Calculations on a Zr atom (in C8H25N4Zr; bonded to 4 N, and to O of the surface) of reacted Zr(NMe2)4 (turned into C8H25N4Zr (with H from the slab, on O)) on OH- and NH-covered beta-phase Si₃N₄(0001) (6.0 and 6.0 per nm², respectively) (coverage 0.67 per nm²) with PBEsol ΔSCF on r²SCAN+rVV10 geometries (remark: its lab check passed, but had no case like this; the surface is metastable, as it has a lower form; its calibration, in a metal, may not carry over; other products may be lower; less sure for a transition metal in a compound) yield a core-level Zr 3d5/2 binding energy (from the vacuum level of the adsorbate-free surface, calibrated to one measured line) of 185.99 eV. With harmonic transition-state theory on rev-vdW-DF2, we obtain for the reaction Ir(acac)3* + O* → Ir(CH3C(O)CC(CH3)O)(acac)2* + OH* on Ir(211) precovered with 5.5 O per nm² (1.82 nm² cell, acac: acetylacetonate) (remark: this method missed its lab check on clean surfaces' barriers; the layer rearranges into a higher form than its reference, and a lower one may exist; the search may have missed a lower arrangement of the layer; may be too fast, as any rise to the separated fragments isn't counted) a log10 of the forward rate constant in s⁻¹ (200 °C, per site at unit coverages) of 4.4, a log10 of the forward rate constant in s⁻¹ (300 °C, per site at unit coverages) of 6.0 and a log10 of the forward rate constant in s⁻¹ (400 °C, per site at unit coverages) of 7.1. Calculations on the reaction O-VO(OiPr)2* + H2O + H2O → O-VO(OH)(OiPr)* + iPrOH + H2O (co-reactant's ligand exchange; following O-H* + VO(OiPr)3 → O-VO(OiPr)2* + iPrOH; the grafted V is bonded to one O of the surface) on hydroxylated α-cristobalite SiO₂(101) with 4.9 single silanols per nm² (1.63 nm² cell) with r²SCAN+rVV10 (remark: this method missed its lab check on barriers; a higher saddle may lie on the way) yield an activation barrier (from the adsorbed state) of 0.77 eV, a transition-state energy (relative to the separated reactants) of -0.61 eV, a reverse barrier (from the adsorbed products) of 0.29 eV and an overall barrier (largest rise from any state to a later one, desorption included) of 1.79 eV. Calculations on Ti at the Σ5 (001) twist grain boundary in fcc Cu (substituting for Cu, 3.13 solute atoms per nm²) with r²SCAN + Landauer transport (remark: this method missed its lab check on pure metals' clean boundaries; what a magnetic solute adds depends strongly on the functional; the functionals differ on the solute's moment; may not be converged) yield a specific resistance added to the clean boundary's of 0.534 fΩ m², a specific resistance of 0.692 fΩ m², a mean electron reflection probability of 43.4 % and a Landauer conductance per area of 0.6262 ×10¹⁵ S/m².